Relaxed structures from a DFT study of V at the coincidence interface of Mo(110) with Ti-terminated TiN(111)

They can include metastable forms and reference structures, such as a clean host or a free molecule. Learned potentials proposed many of the starting structures, and made any amorphous part.

A periodic cell (Mo83N39Ti52V), relaxed in r2SCAN with the first 40 atoms held:
175
Lattice="7.2762 2.5725 0 -1.819 12.8626 0 1.4082 1.3979 23.1221" pbc="T T T"
N 3.259 3.461 18.85
N 6.189 3.461 18.849
N 0.016 13.747 18.849
N 1.681 6.017 18.855
N 4.643 6.024 18.851
N 7.595 6.029 18.851
N 3.031 8.578 18.867
N 5.992 8.583 18.862
N 7.358 11.148 18.868
N 1.496 11.155 18.86
N 4.421 11.15 18.865
N 2.935 13.741 18.851
N 5.852 13.734 18.855
Ti 1.846 2.611 20.042
Ti 4.768 2.605 20.049
Ti 3.209 5.189 20.025
Ti 6.176 5.189 20.032
Ti 1.546 7.737 20.031
Ti 4.521 7.745 20.024
Ti 7.502 7.755 20.022
Ti 2.92 10.304 20.05
Ti 5.861 10.306 20.041
Ti -0.001 10.304 20.053
Ti 1.472 12.885 20.053
Ti 4.369 12.88 20.054
Ti 5.852 15.462 20.052
Mo 3.229 3.897 22.427
Mo 5.931 3.897 22.409
Mo 2.426 6.517 22.389
Mo 5.132 6.501 22.402
Mo 7.82 6.482 22.423
Mo 1.534 9.121 22.399
Mo 4.26 9.118 22.399
Mo 6.982 9.105 22.392
Mo 0.562 11.66 22.371
Mo 3.323 11.675 22.378
Mo 6.073 11.687 22.39
Mo -0.437 14.193 22.389
Mo 2.311 14.204 22.375
Mo 5.072 14.217 22.37
Mo 0.953 1.243 1.496
Mo 0.055 3.823 1.527
Mo 2.775 3.821 1.521
Mo 5.499 3.818 1.508
Mo 1.894 6.395 1.51
Mo 4.614 6.395 1.523
Mo 0.979 8.974 1.474
Mo 3.714 8.972 1.482
Mo 6.444 8.968 1.496
Mo 0.05 11.543 1.469
Mo 2.784 11.547 1.467
Mo 5.52 11.548 1.469
Mo 1.863 14.107 1.485
Mo 4.593 14.112 1.476
Mo 1.877 2.536 3.729
Mo 4.603 2.539 3.725
Mo 0.966 5.108 3.731
Mo 3.698 5.108 3.732
Mo 6.427 5.108 3.732
Mo 0.059 7.683 3.712
Mo 2.785 7.682 3.719
Mo 5.513 7.682 3.724
Mo -0.85 10.257 3.7
Mo 1.88 10.256 3.702
Mo 4.609 10.256 3.707
Mo 0.962 12.831 3.709
Mo 3.694 12.83 3.703
Mo 5.509 15.402 3.716
Mo 0.966 8.972 5.938
Mo 3.697 8.969 5.941
Mo 6.428 8.967 5.947
Mo 0.059 11.548 5.941
Mo 2.784 11.547 5.937
Mo 5.512 11.546 5.936
Mo 4.609 14.121 5.948
Mo 0.962 1.26 5.97
Mo 0.051 3.818 5.973
Mo 2.784 3.826 5.966
Mo 5.52 3.833 5.976
Mo 1.877 6.394 5.953
Mo 4.611 6.39 5.967
Mo 1.882 14.119 5.955
Mo 0.045 7.683 8.147
Mo -0.839 10.266 8.148
Mo 1.883 10.259 8.14
Mo 4.603 10.256 8.137
Mo 1.87 2.539 8.193
Mo 4.621 2.555 8.19
Mo 0.948 5.096 8.184
Mo 3.699 5.106 8.19
V 6.423 5.108 8.197
Mo 2.768 7.681 8.162
Mo 5.5 7.67 8.173
Mo 0.98 12.843 8.172
Mo 3.71 12.84 8.16
Mo 5.524 15.424 8.181
Mo 1.008 1.279 10.4
Mo 2.768 3.815 10.404
Mo 5.536 3.836 10.395
Mo 1.813 6.355 10.381
Mo 4.555 6.353 10.378
Mo 7.282 6.365 10.381
Mo 3.641 8.949 10.39
Mo 6.362 8.933 10.381
Mo 0.924 8.966 10.387
Mo 0.125 11.585 10.361
Mo 2.817 11.576 10.354
Mo 5.502 11.557 10.369
Mo 1.952 14.148 10.397
Mo 4.688 14.157 10.378
Ti 1.81 2.598 12.724
Ti 4.706 2.594 12.723
Ti 0.347 5.176 12.726
Ti 3.274 5.179 12.725
Ti 6.186 5.174 12.723
Ti 4.674 7.748 12.739
Ti 1.423 12.874 12.733
Ti 4.359 12.869 12.742
Ti 5.786 15.45 12.728
Ti 1.706 7.743 12.751
Ti 0.042 10.293 12.752
Ti 3.021 10.296 12.756
Ti 6.005 10.305 12.755
N 3.258 1.736 13.927
N 1.776 4.327 13.913
N 4.698 4.322 13.917
N 7.616 4.314 13.923
N 0.228 6.899 13.91
N 3.181 6.905 13.909
N 6.123 6.903 13.908
N 1.575 9.461 13.925
N 4.54 9.467 13.917
N 0.01 12.02 13.93
N 2.946 12.022 13.929
N 5.893 12.027 13.928
N 4.359 14.594 13.929
Ti 3.224 3.462 15.125
Ti 6.149 3.457 15.124
Ti 1.703 6.043 15.13
Ti 4.641 6.042 15.127
Ti 7.572 6.039 15.125
Ti 0.139 8.605 15.137
Ti 3.09 8.61 15.136
Ti 6.038 8.615 15.132
Ti 1.515 11.169 15.13
Ti 4.464 11.172 15.134
Ti -0.019 13.743 15.124
Ti 2.912 13.74 15.124
Ti 5.847 13.739 15.127
N 1.793 2.598 16.383
N 4.72 2.597 16.386
N 3.199 5.169 16.38
N 6.137 5.17 16.38
N 1.631 7.74 16.39
N 4.582 7.74 16.384
N 7.531 7.741 16.381
N 0.067 10.311 16.397
N 3.009 10.312 16.396
N 5.956 10.312 16.394
N 1.477 12.884 16.393
N 4.408 12.883 16.396
N 5.827 15.458 16.39
Ti 1.748 4.311 17.646
Ti 4.693 4.313 17.65
Ti 3.122 6.873 17.641
Ti 6.075 6.879 17.642
Ti 1.563 9.437 17.648
Ti 4.503 9.437 17.645
Ti 7.449 9.44 17.642
Ti 5.904 12.012 17.65
Ti 7.632 4.314 17.653
Ti 0.048 12.02 17.652
Ti 2.974 12.016 17.651
Ti 1.47 14.602 17.654
Ti 4.398 14.598 17.653

A periodic cell (Mo83N39Ti52V), relaxed in r2SCAN with the first 40 atoms held:
175
Lattice="7.2762 2.5725 0 -1.819 12.8626 0 1.4082 1.3979 23.1221" pbc="T T T"
N 3.259 3.461 18.85
N 6.189 3.461 18.849
N 0.016 13.747 18.849
N 1.681 6.017 18.855
N 4.643 6.024 18.851
N 7.595 6.029 18.851
N 3.031 8.578 18.867
N 5.992 8.583 18.862
N 7.358 11.148 18.868
N 1.496 11.155 18.86
N 4.421 11.15 18.865
N 2.935 13.741 18.851
N 5.852 13.734 18.855
Ti 1.846 2.611 20.042
Ti 4.768 2.605 20.049
Ti 3.209 5.189 20.025
Ti 6.176 5.189 20.032
Ti 1.546 7.737 20.031
Ti 4.521 7.745 20.024
Ti 7.502 7.755 20.022
Ti 2.92 10.304 20.05
Ti 5.861 10.306 20.041
Ti -0.001 10.304 20.053
Ti 1.472 12.885 20.053
Ti 4.369 12.88 20.054
Ti 5.852 15.462 20.052
Mo 3.229 3.897 22.427
Mo 5.931 3.897 22.409
Mo 2.426 6.517 22.389
Mo 5.132 6.501 22.402
Mo 7.82 6.482 22.423
Mo 1.534 9.121 22.399
Mo 4.26 9.118 22.399
Mo 6.982 9.105 22.392
Mo 0.562 11.66 22.371
Mo 3.323 11.675 22.378
Mo 6.073 11.687 22.39
Mo -0.437 14.193 22.389
Mo 2.311 14.204 22.375
Mo 5.072 14.217 22.37
Mo 0.952 1.243 1.496
Mo 0.054 3.822 1.526
Mo 2.773 3.82 1.519
Mo 5.498 3.818 1.508
Mo 1.892 6.395 1.511
Mo 4.612 6.395 1.523
Mo 0.978 8.974 1.473
Mo 3.712 8.972 1.483
Mo 6.442 8.969 1.494
Mo 0.049 11.543 1.469
Mo 2.783 11.546 1.467
Mo 5.519 11.548 1.47
Mo 1.863 14.106 1.486
Mo 4.593 14.111 1.474
Mo 1.874 2.535 3.728
Mo 4.599 2.536 3.722
Mo 0.964 5.109 3.727
Mo 3.695 5.109 3.733
Mo 6.424 5.106 3.73
Mo 0.056 7.683 3.715
Mo 2.782 7.683 3.718
Mo 5.51 7.683 3.724
Mo -0.853 10.255 3.7
Mo 1.877 10.255 3.703
Mo 4.606 10.256 3.707
Mo 0.96 12.828 3.707
Mo 3.692 12.827 3.704
Mo 5.506 15.399 3.715
Mo 0.962 8.971 5.938
Mo 3.693 8.969 5.941
Mo 6.423 8.97 5.948
Mo 0.054 11.543 5.944
Mo 2.779 11.545 5.938
Mo 5.507 11.542 5.94
Mo 4.606 14.114 5.949
Mo 0.967 1.252 5.962
Mo 0.051 3.827 5.966
Mo 2.779 3.826 5.968
Mo 5.511 3.825 5.968
Mo 1.874 6.4 5.96
Mo 4.599 6.397 5.959
Mo 1.879 14.114 5.956
Mo 1.886 10.251 8.15
Mo 4.59 10.25 8.15
Mo 1.877 2.537 8.199
Mo 4.611 2.54 8.194
Mo 0.945 5.109 8.191
Mo 3.681 5.107 8.197
Mo 6.419 5.107 8.198
Mo 0.035 7.685 8.153
Mo 2.762 7.689 8.173
Mo 5.48 7.688 8.188
Mo -0.841 10.258 8.15
Mo 0.976 12.834 8.174
Mo 3.708 12.833 8.164
Mo 5.523 15.406 8.186
Mo 1.016 1.27 10.411
Mo 2.761 3.816 10.411
Mo 5.527 3.831 10.413
Mo 1.8 6.372 10.39
Mo 4.527 6.373 10.386
Mo 7.277 6.377 10.403
V 3.632 8.941 10.367
Mo 6.333 8.936 10.389
Mo 0.931 8.964 10.391
Mo 5.486 11.536 10.382
Mo 0.123 11.578 10.364
Mo 2.812 11.559 10.355
Mo 1.952 14.144 10.4
Mo 4.688 14.149 10.383
Ti 1.809 2.597 12.728
Ti 4.705 2.593 12.727
Ti 0.351 5.177 12.733
Ti 3.275 5.177 12.727
Ti 6.186 5.173 12.727
Ti 4.677 7.75 12.725
Ti 3.027 10.294 12.74
Ti 1.423 12.875 12.734
Ti 4.362 12.868 12.744
Ti 5.786 15.451 12.73
Ti 1.714 7.743 12.75
Ti 0.048 10.293 12.754
Ti 6.014 10.306 12.761
N 3.258 1.735 13.93
N 1.778 4.327 13.918
N 4.699 4.321 13.922
N 7.616 4.314 13.928
N 0.232 6.902 13.914
N 3.185 6.905 13.911
N 6.121 6.906 13.909
N 1.58 9.462 13.922
N 4.545 9.469 13.912
N 0.012 12.02 13.931
N 2.948 12.018 13.924
N 5.897 12.028 13.929
N 4.361 14.593 13.932
Ti 3.224 3.462 15.127
Ti 6.15 3.457 15.126
Ti 1.704 6.044 15.132
Ti 4.642 6.043 15.128
Ti 7.573 6.038 15.129
Ti 0.143 8.605 15.139
Ti 3.093 8.613 15.131
Ti 6.036 8.614 15.13
Ti 1.519 11.168 15.128
Ti 4.464 11.172 15.131
Ti -0.018 13.742 15.126
Ti 2.913 13.739 15.125
Ti 5.85 13.738 15.128
N 1.793 2.598 16.385
N 4.721 2.596 16.387
N 3.2 5.17 16.381
N 6.137 5.17 16.382
N 1.633 7.741 16.389
N 4.583 7.741 16.384
N 7.531 7.742 16.381
N 0.069 10.311 16.397
N 3.011 10.311 16.395
N 5.958 10.312 16.393
N 1.479 12.883 16.393
N 4.409 12.882 16.396
N 5.828 15.457 16.391
Ti 1.749 4.311 17.647
Ti 3.123 6.874 17.64
Ti 6.075 6.879 17.642
Ti 1.564 9.437 17.647
Ti 4.504 9.437 17.644
Ti 7.449 9.44 17.644
Ti 4.694 4.314 17.651
Ti 7.633 4.315 17.654
Ti 0.048 12.02 17.652
Ti 2.975 12.015 17.651
Ti 5.905 12.012 17.651
Ti 1.47 14.602 17.655
Ti 4.398 14.598 17.654

A periodic cell (Mo83N39Ti52V), relaxed in r2SCAN with the first 40 atoms held:
175
Lattice="7.2762 2.5725 0 -1.819 12.8626 0 1.4082 1.3979 23.1221" pbc="T T T"
N 3.259 3.461 18.85
N 6.189 3.461 18.849
N 0.016 13.747 18.849
N 1.681 6.017 18.855
N 4.643 6.024 18.851
N 7.595 6.029 18.851
N 3.031 8.578 18.867
N 5.992 8.583 18.862
N 7.358 11.148 18.868
N 1.496 11.155 18.86
N 4.421 11.15 18.865
N 2.935 13.741 18.851
N 5.852 13.734 18.855
Ti 1.846 2.611 20.042
Ti 4.768 2.605 20.049
Ti 3.209 5.189 20.025
Ti 6.176 5.189 20.032
Ti 1.546 7.737 20.031
Ti 4.521 7.745 20.024
Ti 7.502 7.755 20.022
Ti 2.92 10.304 20.05
Ti 5.861 10.306 20.041
Ti -0.001 10.304 20.053
Ti 1.472 12.885 20.053
Ti 4.369 12.88 20.054
Ti 5.852 15.462 20.052
Mo 3.229 3.897 22.427
Mo 5.931 3.897 22.409
Mo 2.426 6.517 22.389
Mo 5.132 6.501 22.402
Mo 7.82 6.482 22.423
Mo 1.534 9.121 22.399
Mo 4.26 9.118 22.399
Mo 6.982 9.105 22.392
Mo 0.562 11.66 22.371
Mo 3.323 11.675 22.378
Mo 6.073 11.687 22.39
Mo -0.437 14.193 22.389
Mo 2.311 14.204 22.375
Mo 5.072 14.217 22.37
Mo 0.954 1.242 1.498
Mo 0.056 3.822 1.526
Mo 2.775 3.821 1.519
Mo 5.501 3.818 1.507
Mo 1.894 6.395 1.51
Mo 4.615 6.395 1.523
Mo 0.98 8.974 1.474
Mo 3.714 8.971 1.482
Mo 6.445 8.97 1.496
Mo 0.051 11.542 1.47
Mo 2.785 11.546 1.469
Mo 5.52 11.547 1.47
Mo 1.865 14.107 1.485
Mo 4.595 14.11 1.475
Mo 1.879 2.533 3.728
Mo 4.604 2.534 3.722
Mo 0.968 5.11 3.728
Mo 3.7 5.108 3.73
Mo 6.429 5.106 3.731
Mo 0.06 7.685 3.712
Mo 2.787 7.686 3.718
Mo 5.514 7.685 3.723
Mo -0.849 10.255 3.702
Mo 1.881 10.256 3.704
Mo 4.611 10.259 3.71
Mo 0.963 12.825 3.712
Mo 3.696 12.827 3.704
Mo 5.51 15.398 3.716
Mo 0.962 8.977 5.945
Mo 3.7 8.972 5.941
Mo 6.428 8.973 5.947
Mo 2.787 11.545 5.937
Mo 5.52 11.553 5.944
Mo 0.975 1.249 5.962
Mo 0.057 3.824 5.964
Mo 2.786 3.825 5.966
Mo 5.518 3.822 5.965
Mo 1.88 6.398 5.952
Mo 4.606 6.397 5.959
Mo 0.056 11.537 5.952
Mo 1.886 14.112 5.955
Mo 4.62 14.109 5.956
Mo 0.043 7.7 8.145
V -0.83 10.261 8.137
Mo 1.876 10.259 8.135
Mo 4.607 10.269 8.137
Mo 1.888 2.532 8.195
Mo 4.622 2.535 8.191
Mo 0.954 5.111 8.186
Mo 3.691 5.105 8.193
Mo 6.429 5.102 8.196
Mo 2.768 7.689 8.162
Mo 5.498 7.686 8.176
Mo 0.983 12.824 8.171
Mo 3.73 12.833 8.159
Mo 5.537 15.391 8.179
Mo 0.131 11.576 10.348
Mo 1.028 1.267 10.406
Mo 2.773 3.814 10.407
Mo 5.54 3.826 10.409
Mo 1.809 6.36 10.38
Mo 4.544 6.362 10.387
Mo 7.29 6.371 10.397
Mo 6.361 8.938 10.382
Mo 0.913 8.977 10.374
Mo 3.639 8.954 10.39
Mo 2.824 11.575 10.354
Mo 5.512 11.567 10.356
Mo 1.964 14.142 10.398
Mo 4.71 14.144 10.372
Ti 1.81 2.598 12.726
Ti 4.706 2.594 12.725
Ti 0.346 5.177 12.731
Ti 3.274 5.178 12.727
Ti 6.186 5.175 12.725
Ti 1.706 7.743 12.749
Ti 4.674 7.748 12.74
Ti 0.037 10.294 12.748
Ti 1.423 12.875 12.731
Ti 4.356 12.87 12.74
Ti 5.786 15.453 12.727
Ti 3.019 10.296 12.756
Ti 6.002 10.306 12.752
N 3.257 1.736 13.928
N 1.776 4.328 13.916
N 4.697 4.322 13.92
N 7.615 4.315 13.925
N 0.225 6.902 13.91
N 3.18 6.906 13.908
N 6.122 6.905 13.911
N 1.573 9.462 13.922
N 4.539 9.469 13.917
N 0.009 12.02 13.927
N 2.945 12.023 13.928
N 5.891 12.028 13.925
N 4.359 14.594 13.928
Ti 3.223 3.463 15.126
Ti 6.149 3.458 15.125
Ti 1.702 6.045 15.13
Ti 4.639 6.043 15.129
Ti 7.572 6.039 15.127
Ti 0.137 8.606 15.134
Ti 3.088 8.611 15.135
Ti 6.036 8.616 15.132
Ti 1.513 11.169 15.129
Ti 4.462 11.173 15.133
Ti -0.02 13.742 15.124
Ti 2.911 13.74 15.124
Ti 5.847 13.739 15.126
N 1.792 2.598 16.384
N 4.72 2.597 16.387
N 3.198 5.17 16.381
N 6.136 5.17 16.381
N 1.63 7.741 16.389
N 4.581 7.741 16.385
N 7.53 7.742 16.382
N 0.066 10.311 16.396
N 3.008 10.312 16.396
N 5.956 10.313 16.393
N 1.477 12.884 16.393
N 4.407 12.883 16.396
N 5.827 15.458 16.39
Ti 1.748 4.311 17.646
Ti 3.122 6.874 17.641
Ti 6.075 6.879 17.642
Ti 1.563 9.437 17.647
Ti 4.503 9.437 17.645
Ti 7.449 9.441 17.642
Ti 5.904 12.012 17.649
Ti 4.693 4.314 17.651
Ti 7.632 4.314 17.654
Ti 0.048 12.02 17.652
Ti 2.974 12.016 17.651
Ti 1.47 14.603 17.654
Ti 4.398 14.598 17.653

A periodic cell (Mo83N39Ti52V), relaxed in r2SCAN with the first 40 atoms held:
175
Lattice="7.2762 2.5725 0 -1.819 12.8626 0 1.4082 1.3979 23.1221" pbc="T T T"
N 3.259 3.461 18.85
N 6.189 3.461 18.849
N 0.016 13.747 18.849
N 1.681 6.017 18.855
N 4.643 6.024 18.851
N 7.595 6.029 18.851
N 3.031 8.578 18.867
N 5.992 8.583 18.862
N 7.358 11.148 18.868
N 1.496 11.155 18.86
N 4.421 11.15 18.865
N 2.935 13.741 18.851
N 5.852 13.734 18.855
Ti 1.846 2.611 20.042
Ti 4.768 2.605 20.049
Ti 3.209 5.189 20.025
Ti 6.176 5.189 20.032
Ti 1.546 7.737 20.031
Ti 4.521 7.745 20.024
Ti 7.502 7.755 20.022
Ti 2.92 10.304 20.05
Ti 5.861 10.306 20.041
Ti -0.001 10.304 20.053
Ti 1.472 12.885 20.053
Ti 4.369 12.88 20.054
Ti 5.852 15.462 20.052
Mo 3.229 3.897 22.427
Mo 5.931 3.897 22.409
Mo 2.426 6.517 22.389
Mo 5.132 6.501 22.402
Mo 7.82 6.482 22.423
Mo 1.534 9.121 22.399
Mo 4.26 9.118 22.399
Mo 6.982 9.105 22.392
Mo 0.562 11.66 22.371
Mo 3.323 11.675 22.378
Mo 6.073 11.687 22.39
Mo -0.437 14.193 22.389
Mo 2.311 14.204 22.375
Mo 5.072 14.217 22.37
Mo 0.954 1.243 1.496
Mo 0.056 3.823 1.526
Mo 2.775 3.821 1.519
Mo 5.5 3.818 1.507
Mo 1.894 6.396 1.512
Mo 4.614 6.395 1.523
Mo 0.979 8.974 1.474
Mo 3.714 8.972 1.482
Mo 6.444 8.969 1.495
Mo 0.05 11.542 1.469
Mo 2.784 11.546 1.468
Mo 5.52 11.548 1.471
Mo 1.864 14.106 1.487
Mo 4.595 14.111 1.475
Mo 1.878 2.535 3.728
Mo 4.603 2.534 3.722
Mo 0.968 5.111 3.729
Mo 3.698 5.109 3.731
Mo 6.428 5.107 3.73
Mo 0.061 7.687 3.715
Mo 2.785 7.686 3.718
Mo 5.514 7.686 3.724
Mo -0.849 10.255 3.702
Mo 1.88 10.255 3.704
Mo 4.609 10.257 3.708
Mo 0.963 12.826 3.708
Mo 3.694 12.825 3.706
Mo 5.51 15.398 3.716
Mo 0.973 8.98 5.947
Mo 3.691 8.976 5.949
Mo 6.427 8.972 5.947
Mo 0.067 11.539 5.949
Mo 2.781 11.539 5.946
Mo 5.514 11.545 5.936
Mo 4.612 14.113 5.948
Mo 0.972 1.25 5.96
Mo 0.056 3.825 5.963
Mo 2.785 3.825 5.967
Mo 5.516 3.825 5.966
Mo 1.877 6.4 5.953
Mo 4.605 6.399 5.958
Mo 1.885 14.112 5.955
Mo 0.047 7.696 8.147
Mo -0.821 10.259 8.146
V 1.888 10.261 8.123
Mo 4.59 10.259 8.134
Mo 1.886 2.533 8.196
Mo 4.62 2.536 8.191
Mo 0.952 5.111 8.186
Mo 3.688 5.109 8.193
Mo 6.425 5.106 8.197
Mo 2.763 7.7 8.16
Mo 5.495 7.686 8.176
Mo 0.989 12.822 8.167
Mo 3.712 12.824 8.16
Mo 5.532 15.402 8.183
Mo 2.819 11.566 10.341
Mo 1.026 1.267 10.407
Mo 2.77 3.813 10.406
Mo 5.536 3.828 10.41
Mo 1.806 6.359 10.38
Mo 4.538 6.364 10.387
Mo 7.286 6.372 10.398
Mo 6.356 8.939 10.383
Mo 0.926 8.975 10.376
Mo 3.622 8.961 10.377
Mo 0.145 11.572 10.351
Mo 5.502 11.555 10.37
Mo 1.962 14.141 10.397
Mo 4.699 14.15 10.381
Ti 1.81 2.598 12.726
Ti 4.706 2.593 12.726
Ti 0.347 5.177 12.731
Ti 3.274 5.177 12.726
Ti 6.186 5.174 12.726
Ti 1.708 7.743 12.748
Ti 4.676 7.748 12.739
Ti 1.422 12.875 12.73
Ti 4.357 12.868 12.74
Ti 5.786 15.451 12.726
Ti 0.038 10.293 12.75
Ti 3.018 10.297 12.752
Ti 6.006 10.306 12.756
N 3.257 1.736 13.928
N 1.776 4.328 13.916
N 4.697 4.321 13.921
N 7.615 4.315 13.925
N 0.228 6.902 13.911
N 3.181 6.906 13.908
N 6.122 6.905 13.911
N 1.573 9.462 13.922
N 4.539 9.469 13.915
N 0.009 12.019 13.928
N 2.944 12.022 13.926
N 5.892 12.027 13.928
N 4.359 14.594 13.929
Ti 3.223 3.462 15.126
Ti 6.149 3.458 15.125
Ti 1.703 6.044 15.13
Ti 4.639 6.043 15.128
Ti 7.571 6.04 15.127
Ti 0.139 8.605 15.137
Ti 3.089 8.611 15.133
Ti 6.036 8.616 15.133
Ti 1.514 11.168 15.129
Ti 4.462 11.173 15.133
Ti -0.02 13.742 15.123
Ti 2.911 13.739 15.124
Ti 5.847 13.739 15.126
N 1.792 2.597 16.383
N 4.72 2.596 16.387
N 3.198 5.17 16.381
N 6.136 5.17 16.381
N 1.631 7.741 16.389
N 4.581 7.741 16.384
N 7.53 7.742 16.381
N 0.067 10.311 16.397
N 3.008 10.312 16.395
N 5.956 10.313 16.393
N 1.477 12.884 16.393
N 4.407 12.883 16.396
N 5.827 15.457 16.39
Ti 1.748 4.311 17.647
Ti 3.123 6.874 17.64
Ti 6.075 6.879 17.642
Ti 1.563 9.437 17.648
Ti 4.503 9.437 17.645
Ti 7.448 9.441 17.642
Ti 5.904 12.012 17.649
Ti 4.693 4.314 17.65
Ti 7.632 4.314 17.653
Ti 0.048 12.02 17.652
Ti 2.974 12.016 17.651
Ti 1.47 14.602 17.654
Ti 4.398 14.598 17.653

A periodic cell (Mo83N39Ti52V), relaxed in r2SCAN with the first 40 atoms held:
175
Lattice="7.2762 2.5725 0 -1.819 12.8626 0 1.4082 1.3979 23.1221" pbc="T T T"
N 3.259 3.461 18.85
N 6.189 3.461 18.849
N 0.016 13.747 18.849
N 1.681 6.017 18.855
N 4.643 6.024 18.851
N 7.595 6.029 18.851
N 3.031 8.578 18.867
N 5.992 8.583 18.862
N 7.358 11.148 18.868
N 1.496 11.155 18.86
N 4.421 11.15 18.865
N 2.935 13.741 18.851
N 5.852 13.734 18.855
Ti 1.846 2.611 20.042
Ti 4.768 2.605 20.049
Ti 3.209 5.189 20.025
Ti 6.176 5.189 20.032
Ti 1.546 7.737 20.031
Ti 4.521 7.745 20.024
Ti 7.502 7.755 20.022
Ti 2.92 10.304 20.05
Ti 5.861 10.306 20.041
Ti -0.001 10.304 20.053
Ti 1.472 12.885 20.053
Ti 4.369 12.88 20.054
Ti 5.852 15.462 20.052
Mo 3.229 3.897 22.427
Mo 5.931 3.897 22.409
Mo 2.426 6.517 22.389
Mo 5.132 6.501 22.402
Mo 7.82 6.482 22.423
Mo 1.534 9.121 22.399
Mo 4.26 9.118 22.399
Mo 6.982 9.105 22.392
Mo 0.562 11.66 22.371
Mo 3.323 11.675 22.378
Mo 6.073 11.687 22.39
Mo -0.437 14.193 22.389
Mo 2.311 14.204 22.375
Mo 5.072 14.217 22.37
Mo 0.952 1.243 1.496
Mo 0.055 3.823 1.528
Mo 2.775 3.821 1.52
Mo 5.5 3.819 1.507
Mo 1.894 6.395 1.511
Mo 4.614 6.395 1.524
Mo 0.98 8.974 1.474
Mo 3.713 8.971 1.483
Mo 6.445 8.969 1.495
Mo 0.05 11.543 1.469
Mo 2.784 11.547 1.467
Mo 5.52 11.548 1.469
Mo 1.864 14.108 1.486
Mo 4.594 14.111 1.475
Mo 1.879 2.538 3.731
Mo 4.602 2.538 3.723
Mo 0.968 5.11 3.729
Mo 3.698 5.109 3.732
Mo 6.427 5.108 3.732
Mo 0.059 7.683 3.713
Mo 2.786 7.683 3.719
Mo 5.512 7.682 3.727
Mo -0.85 10.257 3.699
Mo 1.88 10.256 3.702
Mo 4.609 10.256 3.706
Mo 0.962 12.83 3.708
Mo 3.694 12.829 3.703
Mo 5.509 15.403 3.716
Mo 0.966 8.971 5.936
Mo 3.699 8.968 5.941
Mo 6.427 8.968 5.947
Mo 0.059 11.547 5.942
Mo 2.785 11.547 5.938
Mo 5.512 11.547 5.936
Mo 4.61 14.12 5.948
Mo 0.971 1.257 5.962
Mo 0.055 3.826 5.963
Mo 2.789 3.834 5.976
Mo 5.507 3.833 5.974
Mo 1.885 6.391 5.962
Mo 4.599 6.391 5.968
Mo 1.881 14.12 5.955
Mo 0.045 7.683 8.147
Mo -0.837 10.262 8.149
Mo 1.885 10.257 8.138
Mo 4.603 10.255 8.137
Mo 1.887 2.552 8.195
Mo 4.611 2.557 8.19
Mo 0.964 5.108 8.183
V 3.686 5.11 8.193
Mo 6.411 5.11 8.194
Mo 2.77 7.673 8.159
Mo 5.492 7.672 8.174
Mo 0.98 12.842 8.171
Mo 3.71 12.841 8.161
Mo 5.526 15.414 8.183
Mo 1.017 1.274 10.407
Mo 2.771 3.821 10.393
Mo 5.52 3.838 10.402
Mo 1.822 6.348 10.372
Mo 4.536 6.353 10.37
Mo 7.286 6.373 10.396
Mo 3.641 8.948 10.387
Mo 6.364 8.933 10.384
Mo 0.925 8.965 10.387
Mo 0.127 11.584 10.361
Mo 2.818 11.576 10.353
Mo 5.503 11.557 10.37
Mo 1.952 14.149 10.396
Mo 4.689 14.155 10.381
Ti 1.81 2.598 12.723
Ti 4.705 2.592 12.727
Ti 0.347 5.178 12.731
Ti 3.275 5.176 12.723
Ti 6.186 5.174 12.723
Ti 1.707 7.744 12.749
Ti 4.676 7.746 12.735
Ti 1.423 12.874 12.732
Ti 4.359 12.868 12.742
Ti 5.786 15.451 12.728
Ti 0.042 10.292 12.752
Ti 3.021 10.296 12.755
Ti 6.004 10.305 12.755
N 3.257 1.736 13.928
N 1.777 4.327 13.913
N 4.698 4.321 13.919
N 7.616 4.315 13.924
N 0.227 6.901 13.911
N 3.182 6.904 13.906
N 6.123 6.904 13.909
N 1.575 9.46 13.924
N 4.54 9.465 13.916
N 0.01 12.019 13.93
N 2.946 12.022 13.928
N 5.893 12.027 13.928
N 4.359 14.593 13.93
Ti 3.223 3.462 15.125
Ti 6.149 3.457 15.124
Ti 1.704 6.044 15.129
Ti 4.64 6.042 15.127
Ti 7.572 6.038 15.126
Ti 0.139 8.604 15.137
Ti 3.09 8.61 15.134
Ti 6.037 8.614 15.132
Ti 1.515 11.168 15.13
Ti 4.463 11.172 15.134
Ti -0.019 13.742 15.124
Ti 2.911 13.739 15.124
Ti 5.848 13.739 15.127
N 1.793 2.597 16.383
N 4.72 2.596 16.387
N 3.199 5.169 16.38
N 6.137 5.17 16.381
N 1.631 7.74 16.389
N 4.582 7.74 16.384
N 7.531 7.741 16.381
N 0.067 10.311 16.397
N 3.009 10.311 16.396
N 5.956 10.312 16.394
N 1.477 12.883 16.393
N 4.408 12.883 16.396
N 5.827 15.457 16.39
Ti 1.748 4.311 17.646
Ti 4.693 4.314 17.65
Ti 3.122 6.873 17.641
Ti 6.075 6.879 17.642
Ti 1.563 9.437 17.648
Ti 4.503 9.437 17.645
Ti 7.449 9.44 17.643
Ti 5.904 12.012 17.65
Ti 7.632 4.314 17.653
Ti 0.048 12.02 17.652
Ti 2.974 12.015 17.651
Ti 1.47 14.602 17.654
Ti 4.398 14.598 17.654
